First-principles data

We ran DD-RSH-CAM on Na$_2$KPO$_3$S (space group No. 8) (-0.5% biaxial strain in the (001) plane) and found that its computed electronic band gap is 7.50 eV.
We ran DFT-HSE06 on CoI$_3$ (space group No. 148) (at 1.5 GPa) and found that its computed electronic band gap is 1.51 eV.
When ZnAg$_2$SiSSe$_3$ (space group No. 8) (-2.4% biaxial strain in the (100) plane, other dimensions held) is calculated with DFT-HSE06, the computed electronic band gap is 1.71 eV.
When AlIn$_6$P$_4$As$_3$ (space group No. 160) is calculated with DSH+SOC, the computed electronic band gap is 1.10 eV.
When AsSb3Se2Te4 (space group R3m) is calculated with mBEEF, the computed electronic band gap is 0.23 eV.
We ran revTPSS on ScYS$_2$ (space group No. 123) and found that its computed electronic band gap is 0.00 eV.
When PdGeF6 (space group R-3m) is calculated with DFT-PBEsol (remark: doubtful), the computed electronic band gap is 1.09 eV.
We ran DFT (LDA) on TiSiC$_2$ (space group No. 160) (+2% biaxial strain in the (0001) plane, other dimensions held) and found that its computed electronic band gap is 1.00 eV.
We ran optB86b-vdW on IrVGe (space group No. 216) and found that its computed electronic band gap is 0.31 eV.
When RbCaAuS2 (space group Cmme) is calculated with DFT-PBEsol, the computed electronic band gap is 2.10 eV.
When AlRhRuNb (space group No. 119) is calculated with DFT (LDA), the computed electronic band gap is 0.00 eV.
When BiTlMg (space group No. 216) is calculated with DFT-HSE06, the computed electronic band gap is 0.56 eV.
We ran DFT-PBEsol on ZnLiKS$_2$ (space group No. 119) and found that its computed electronic band gap is 2.53 eV.
We ran M06-SX on Sn$_2$Pt$_5$ (space group No. 123) and found that its computed electronic band gap is 0.00 eV.
We ran DFT-r2SCAN on AlIn$_2$ (space group No. 140) and found that its computed electronic band gap is 0.00 eV.
When VAl (space group Cmcm) is calculated with WC, the computed electronic band gap is 0.00 eV.
We ran HSE06+D3(BJ) on PoSe2 (space group C2/m) and found that its computed electronic band gap is 0.89 eV.
When CdZnCuTi (space group No. 47) (on the lattice of TiCuZnAl) is calculated with DFT-HSE06 (remark: doubtful: it relaxed to a cell whose proportions differ from the given one's by over 8%), the computed electronic band gap is 0.00 eV.
When silver aluminum sulfide (space group No. 84) is calculated with r²SCAN0, the computed electronic band gap is 4.96 eV. In the lab, AgAlS2 (chalcopyrite, I-42d) shows a band gap of 3.13 eV.
When CoZrGe (space group No. 129) is calculated with DFT-r2SCAN, the computed electronic band gap is 0.00 eV.
When Zn$_2$Ca$_2$Ba (space group No. 65) is calculated with HSE12s, the computed electronic band gap is 0.00 eV.
When Ga$_2$Zn$_3$Se$_6$ (space group No. 146) (+1% uniaxial strain along [0001]) is calculated with DFT-PBEsol, the computed electronic band gap is 1.17 eV.
When Ca$_3$As$_2$P (space group No. 189) (-0.75% uniaxial strain along [0001]) is calculated with EV93, the computed electronic band gap is 0.19 eV.
When zinc telluride (space group No. 181) is calculated with HSE12, the computed electronic band gap is 1.60 eV. Experiment gives ZnTe (sphalerite, F-43m) a band gap of 2.2 eV.